harmonic transition-state theory on r2SCAN+rVV10//rev-vdW-DF2 gives the CHNH* fragmentation step giving CH* + NH* on a NiSi(111) slab with an Ni/Si mixed termination (remark: the same calculation in rev-vdW-DF2 missed its lab check on barriers) a log10 of the forward rate constant in s⁻¹ at 200 °C of 3.3, a log10 of the forward rate constant in s⁻¹ at 300 °C of 5.1, a log10 of the forward rate constant in s⁻¹ at 400 °C of 6.4 and a log10 k_b (s⁻¹ per site, unit coverages) at 300 °C of -0.4.